| Formula | Space group | System | Method | Result |
|---|---|---|---|---|
| Mg3GeO4 | Cmmm, orthorhombic | - | GGA-PBE | calculated band gap 1.8 eV |
| Sb2Te3 | - | sheet, +1.6% uniaxial strain along a shortest lattice vector, other dimensions held | GGA-PBE | electron affinity 4.5 eV |